We ran DD-PBE0 on HSE06 geometries on a nearest-neighbor Hf_{Si}–Zr_{Si} pair in quartz (silica) in P3₂21 (charge -1, spin 1/2, about C1 symmetry, nucleus: O with 1 Hf at 1.92 Å and 1 Zr at 1.98 Å, 1.98 Å from the atom with the most spin) (remark: a lower, rearranged state exists; the sign means little, as η is near 1) and found that its quadrupole coupling eQVzz/h of ¹⁷O is 1.25 MHz.

When an O atom (neighbours In at 2.00 Å (which has 5 O), In at 2.07 Å (6 O), In at 2.09 Å (5 O)) in reduced-density amorphous InGaZnO₄ (ρ = 4.75 g cm⁻³) (pristine, quenched model 5, 1 eV broadening, energies calibrated against the measured ZnO peak) is calculated with r²SCAN with a full core hole (remark: such values missed their lab check; a learned potential made the glass), the onset of the O K-edge absorption (where the cross-section reaches 0.25 Mb) is 531.63 eV, the centroid of the O K-edge absorption (over 528 to 548 eV) is 538.53 eV, the peak energy of the O K-edge absorption (1st of 3 peaks) is 533.1 eV, the peak energy of the O K-edge absorption (2nd of 3 peaks) is 536.9 eV and the peak energy of the O K-edge absorption (3rd of 3 peaks) is 540.2 eV.

We ran hybrid DFT (HSE06) on the Pb_{Zn} defect in zinc oxide (spin magnetic moments of 0 and 1 μB in charge states +2 and +1, respectively) (remark: such values missed their lab check) and found that its emission width at 0 K (electron capture at charge +2) is 0.45 eV.

When an O vacancy in the near-interface region of the SiO₂/4H-SiC stack with polar interfaces, model 3 (1.9 Å into the amorphous SiO2 from interface 1, the Si face, (0001), of 4H-SiC against SiO2, total charge 0, reaction: Si-Si + H2 → Si-H + H-Si) is calculated with DFT (r2SCAN) (remark: one path at one site in one model; the reactants have a lower arrangement; not checked against measurements), the energy of the initial state relative to the neutral site alone and H2 in the gas is 0.05 eV.

When the etch step CH3Cl(g) → CH3 (on 1 Si) + Cl (on 1 Si) (CH3Cl breaking its C-Cl bond) on bare silicon (111) surface, 2×2 adatom–rest-atom reconstruction (1.54 nm² supercell) is calculated with RPBE//r²SCAN+rVV10 (remark: not checked against measurements), the activation barrier (from the adsorbed state) is 0.41 eV, the transition-state energy (relative to the separated reactants) is 0.54 eV, the reverse barrier is 3.30 eV and the overall barrier (largest rise from any state to a later one) is 0.54 eV.

When atomic Ta adsorbed on Si-terminated TaSi2(10-12) precovered with 5.2 Cl per nm² (1.53 nm² cell) is calculated with RPBE//rev-vdW-DF2 (remark: the same calculation in rev-vdW-DF2 missed its lab check on clean surfaces; the surface itself rearranges), the formation energy (against Ta(s)) is 1.50 eV and the change in adsorption energy from the clean surface (positive if weaker) is 0.76 eV.

We ran HISS on a vacant Si site near the interface between a SiO₂ overlayer and Si₀.₇₅Ge₀.₂₅(110) constrained to the in-plane lattice of Si (at a depth of 2.9 Å in the Si₀.₇₅Ge₀.₂₅ from interface 1, with 2 Ge + 2 Si as nearest neighbors) (remark: one site in one model; a metastable level in HSE06; includes a wider rearrangement of the stack; the carrier is trapped on other atoms nearby; its rebonding leaves an atom further out short of a bond; not converged with the cell's size; the same calculation in HSE06 missed its lab check) and found that its transition level above valence band of Si0.75Ge0.25 (0/-1) is 0.95 eV.

When the band of the Mo-Cl stretch of Cl bonded to Mo (one mode per cell) at the reacting site before the step MoO2Cl* → MoO2* + Cl* (earlier: MoO2Cl2 dissociates at its bond to Cl) on Ir(111) with no preadsorbed species (1.0 nm² surface cell) is calculated with rev-vdW-DF2 (remark: not checked against measurements), the infrared intensity (per cell, field normal to the surface) is 41 km/mol.

When the Cᵢ defect in tungsten mononitride in Pm3̄m (P_CH₄ = P_H₂ = 1 bar, solid solution only, compounds not considered) is calculated with r²SCAN+rVV10 on rescaled r²SCAN geometries (remark: not checked against measurements; beyond the dilute limit, so only a formal value), the log10 of the solubility in C atoms per host atom (800 °C) is -0.1.

We ran LAK + defect scattering theory on interstitial N next to a vacancy of Al in Ni2Al3 in P-3m1 (vacancy on the 2d Al site) (remark: not checked against measurements; only metastable, as the same atoms are lower as a pair) and found that its residual resistivity in the dilute limit (averaged over directions) is 39.7 μΩ cm per at.%.

When the reaction O-H* + Ti(NMe2)4 → O-Ti(NMe2)3* + HNMe2 (first ligand exchange) on OH/H-terminated AlN(101̄0), with one OH per surface Al and one H per surface N (0.93 nm² supercell) is calculated with rev-vdW-DF2//r²SCAN+rVV10 (remark: not checked against measurements), the adsorption energy before reaction (negative if bound) is -0.82 eV.

We ran DFT (r2SCAN) on an O atom (bonded to 2 Ga and 2 Zn; to 1 Ga and 2 Zn without the defect; 3.35 Å from the defect) at interstitial H (charge +1; as a hydroxyl; nearest metals Ga at 2.4 Å, Zn at 2.4 Å, Ga at 2.7 Å, Ga at 2.7 Å and Zn at 2.9 Å) in amorphous Ga-Zn oxide (Ga:Zn = 1:1) (remark: such values missed their lab check; a learned potential made the glass; includes a lasting rearrangement of the glass) and found that its quadrupole coupling C_Q of ¹⁷O is -3.36 MHz and its field-gradient asymmetry η is 0.40.

We ran LAK on r²SCAN geometries on an O vacancy holding one H (charge 0; with one electron trapped on metals) in non-crystalline In–Ga–Zn oxide with [In]:[Ga]:[Zn] = 5:1:3 (remark: not checked against measurements; a learned potential made the glass; such forms are almost never the stable ones; most sites may ionize in a larger cell; some sites aren't minima in HSE06; some sites ionize in HSE06) and found that its standard deviation of the whole ESR pattern from In, Ga and H hyperfine splittings (mean over 5 sites) is 300.2 mT, its standard deviation of the whole ESR pattern from In, Ga and H hyperfine splittings (lowest of 5 sites) is 62.5 mT, its standard deviation of the whole ESR pattern from In, Ga and H hyperfine splittings (highest of 5 sites) is 575.4 mT and its scatter (1σ) of the standard deviation of the whole ESR pattern from In, Ga and H hyperfine splittings (over 5 sites) is 191.3 mT.

We ran DFT (PBEsol) on diffusion of the pair of substitutional Ti and a vacancy on Si sites along the (110) twin boundary in MnP-type NiSi (remark: not checked against measurements) and found that its migration barrier (along [001]) is 2.12 eV, its migration barrier (along [1-10]) is 2.12 eV, its migration barrier in the easiest direction minus the bulk's is 0.94 eV and its migration barrier in the easiest direction minus the bulk's, plus the segregation energy is -0.56 eV.

When P on Si's site next to Y on Zr's site in ZrSiO4 in I41/amd (in its lowest form at each charge) is calculated with DD-r²SCAN (remark: not checked against measurements), the relaxation volume (charge +1, Fermi level at the valence band top) is 7.7 Å³ and the relaxation volume (charge +1, Fermi level at the conduction band bottom) is 12.0 Å³.

We ran DFT (r2SCAN) on interstitial Si near the interface of Si4O5N2 on Si(001) (d = 0.3 Å into a-Si₄O₅N₂ (interface 1), coordination 1 N + 3 Si for charge +2 and 1 O + 2 Si for charge -2) (remark: one site in one model; one charge is only metastable; includes a wider rearrangement of the stack; the defect moves or rebonds away from this site; not converged with the cell's size; the same calculation in HSE06 missed its lab check) and found that its transition level above valence band of Si (+2/+1) is -0.02 eV, its transition level above valence band of Si (+2/0) is -0.68 eV and its transition level above valence band of Si (+1/0) is -1.34 eV.

When the reaction [Y(HSO₄)(H₂O)₈]²⁺ ⇌ [Y(SO₄)(H₂O)₇]⁺ + H₂O + H⁺ in aqueous solution (ligand, in any protonation state: sulfate) is calculated with ωB97M-V/SMD//B3LYP-D4 with 12 explicit outer waters (remark: this method missed its lab check; the method's mean absolute error on like measurements is 1.6 log units), the pKa at 25 °C is -3.7 and the standard Gibbs energy of reaction at 25 °C is -21.0 kJ/mol.

We ran harmonic transition-state theory on rev-vdW-DF2 on the CoCl₂* → CoCl* + Cl* step on Si-terminated CoSi₂(111) at a CH₃ precoverage of 5.4 nm⁻² (supercell area of 1.12 nm²) (remark: this method missed its lab check on clean surfaces' barriers; the surface itself rearranges; the layer rearranges into a lower form than its reference; the saddle has no imaginary mode on a rigid slab) and found that its log10 of the forward rate constant in s⁻¹ (200 °C) is 6.5, its log10 of the forward rate constant in s⁻¹ (300 °C) is 7.6, its log10 of the forward rate constant in s⁻¹ (400 °C) is 8.3 and its log10 of the backward rate constant in s⁻¹ (300 °C, per site at unit coverages) is 4.3.

We ran hybrid DFT (HSE06) on interstitial O near the interface of amorphous HfO2 on amorphous InGa3Zn2O8 (0.1 Å into the amorphous HfO2 from interface 2, bonded to 1 In + 2 O at charge +2, bonded to 2 Ga + 1 In + 1 Zn at charge -2) (remark: one site in one model; the defect moves or rebonds away from this site) and found that its net spin moment (charge state -2) is 0.00 μB, its length of the O atom's shortest bond, to Ga (charge state -2) is 1.914 Å and its intrinsic atomic orbital (IAO) charge of the O atom (charge state -2) is -0.89 e.

When hafnium in P6₃/mmc (tensile axis ∥ [21̄1̄0], all other σ_ij = 0) is calculated with DFT (r2SCAN), the true tensile stress (at 1% tensile strain) is 1.53 GPa, the true tensile stress (at 2.5% tensile strain) is 3.55 GPa, the true tensile stress (at 5% tensile strain) is 6.10 GPa, the true tensile stress (at 6.2% tensile strain) is 6.77 GPa, the true tensile stress (at 6.9% tensile strain) is 6.87 GPa and the true tensile stress (at 7.5% tensile strain) is 6.81 GPa.

We ran r²SCAN-D4/SMD//B3LYP-D4 on Si–O bond cleavage in SiF₃-OZr(OH)₃ (zirconium silicate cluster model) by HF in aqueous solution (microsolvated by 3 extra waters, 1 mol/L etchant, associative route) (remark: this method missed its lab check; in ωB97M-V/SMD it lies below a neighboring minimum, so is no barrier from that side; includes the metal's uptake of water; the metal may hold too few waters; forms with a further bridge, which can be much lower, were left out) and found that its Gibbs energy of the fourth transition state relative to the separated reactants (H transfer, 25 °C) is -55.4 kJ/mol.

When a nearest-neighbor La_{Hf}–V_{O} pair in HZO in Pc (polar orthorhombic phase, Hf and Zr in alternate (001) planes, charge -2, spin 1/2, on the O site with 2 Hf and 1 Zr at a mean 2.11 Å, about C1 symmetry, nucleus: Zr with 6 O at 2.05 to 2.38 Å, 5.06 Å from the atom with the most spin) is calculated with DD-PBE0 on HSE06 geometries, the net spin on the atom (in its Voronoi cell) is 0.005 electrons.

When In on Hf's site near the interface of amorphous HfO2 on amorphous In3GaZn2O8 (0.0 Å into the amorphous In3GaZn2O8 from interface 1, at a site bonded to 6 O) is calculated with hybrid DFT (HSE06) (remark: one site in one model; involves a charge at which the stack's own anions bond to each other; this method missed its lab check), the effective correlation energy U (charge 0) is -0.85 eV.

When the reaction SiH₃CH₃* → SiH₂CH₃* + H* on Si-terminated PtSi(011) (axes b < a < c) precovered with 7.6 F per nm² (supercell area of 1.58 nm²) is calculated with r²SCAN+rVV10//rev-vdW-DF2 (remark: the same calculation in rev-vdW-DF2 missed its lab check on clean surfaces' barriers; the layer has a lower arrangement that the search missed; the saddle has no imaginary mode on a rigid slab; the surface itself rearranges; counts from the reactant's rearranged layer; the top may be too high, as its layer is in a higher form than the reactant's; may include a further rebuilding of the surface; any barrier to entering the layer is left out), the energy of the transition state relative to the gas-phase reactant is 0.11 eV.

When a Zn atom (neighbours O at 1.88, 1.90 and 1.93 Å; nearest metal Zn at 2.84 Å; 2.27 Å from the defect) at an O vacancy (charge +2; the missing O was bonded to 1 Ga and 2 Zn; nearest metals Zn at 2.3 Å, Zn at 2.4 Å, Zn at 2.9 Å, Ga at 3.0 Å and Ga at 3.1 Å) in non-crystalline In–Ga–Zn oxide with [In]:[Ga]:[Zn] = 1:3:6 is calculated with LAK on r²SCAN geometries (remark: such values missed their lab check; a learned potential made the glass; includes a lasting rearrangement of the glass), the quadrupole coupling C_Q of ⁶⁷Zn is 48.1 MHz and the field-gradient asymmetry η is 0.36.

We ran BEEF-vdW on rev-vdW-DF2 geometries on an ordered monolayer of the carboxylic acid C13H26O2 (R-COOH → RCOO* + ½ H2, R = dodecyl) on unpassivated θ-TaN(0001), Ta-terminated (coverage 4.48 molecules nm⁻², 1 per surface cell) (remark: not checked against measurements; the uncoated surface has a lower, rebuilt form; a carboxylate has bent over, and binds through its carbon too) and found that its reaction energy per molecule (from the uncoated surface and the gas, negative if favourable) is -3.23 eV.

When Al on Ga's site next to Zn on Ga's site in wurtzite GaN in P63mc (charge 0, spin 1/2, about C1 symmetry, nucleus: N with 3 Ga at 1.91 to 1.95 Å and 1 Zn at 1.98 Å, 3.34 Å from the atom with the most spin) is calculated with hybrid DFT (HSE06), the principal ¹⁴N hyperfine value (smallest in size) is -0.96 MHz, the principal ¹⁴N hyperfine value (middle in size) is -0.97 MHz, the principal ¹⁴N hyperfine value (largest in size) is 7.50 MHz and the core-polarization part of the isotropic ¹⁴N hyperfine coupling is -2.79 MHz.

We ran DFT (r2SCAN) on the Ir_{Mo} defect in trimolybdenum silicide in Pm3̄n (rich limits from the elemental reference phases or the onset of spontaneous vacancy formation, neglecting secondary compound phases) (remark: not checked against measurements) and found that its solution energy (Mo-rich, Ir from bulk Ir) is 0.85 eV and its solution energy (Si-rich, Ir from bulk Ir) is 0.41 eV.

We ran DFT (r2SCAN) on self-trapped holes (a peroxide at charge +2) in amorphous Ga-Zn oxide (Ga:Zn = 1:5) (site: O at the VBM (atoms within a few Å), original neighbours Ga 1.89 Å, Zn 2.02 Å, Zn 2.08 Å, Zn 2.16 Å, E_F at E_CBM, vs. perfect film) (remark: a learned potential made the glass; not checked against measurements, and a related check on crystals missed; a single hole may be bound too weakly; one site in one model; includes a lasting rearrangement of the glass; a lower form of another sort isn't counted; the holes would rather be in the valence band) and found that its formation energy (charge +1) is 1.98 eV.

When an anatase-based superlattice with TiO₂ and SiO₂ layers parallel to the (100) plane (3 and 1 cation planes in turn, stress-free, space group Pmma, the ideal anatase cell's axes, single domain at 0 K and fixed strain) is calculated with DFT (LDA) (remark: the same calculation in r2SCAN+rVV10 missed its lab check), the mean static permittivity is 28.2, the static permittivity normal to the layers is 29.4, the static permittivity along a is 29.4, the static permittivity along b is 35.2 and the static permittivity along c is 20.1.

We ran DFT (r2SCAN) on an added argon atom in amorphous MoN (in one cell, at the most stable site, with nearby atoms N 2.65, N 2.68, N 2.74, Mo 2.77, Mo 2.84, Mo 2.85, N 2.94, Mo 2.97, N 3.00, Mo 3.23, Mo 3.25, Mo 3.32, Mo 3.33, Mo 3.43, Mo 3.46 Å away) (remark: a most stable site has a host atom moved to another place, and a lower one may have been missed; a learned potential made the glass) and found that its vibrational frequency of Ar in the fixed host (lowest of three modes) is 163 cm⁻¹, its vibrational frequency of Ar in the fixed host (middle of three modes) is 202 cm⁻¹ and its vibrational frequency of Ar in the fixed host (highest of three modes) is 270 cm⁻¹.

We ran RPBE on r²SCAN+rVV10 geometries on a shorted capacitor of tetragonal (P4mm) BaTiO3 (001) between VN(001) electrodes (16 cation planes thick, ending in TiO2 below and BaO above, rock-salt VN strained to fit the film, abrupt single-domain model, at the top electrode) (remark: the same calculation in r2SCAN+rVV10 missed its lab check; carriers spilled into the film in r2SCAN+rVV10, so barriers and fields reflect a pinned band edge, not the interface; includes any change in the interface's bonding) and found that its change in the electron barrier on polarization switching (pointing away from the electrode minus toward it) is -0.34 eV.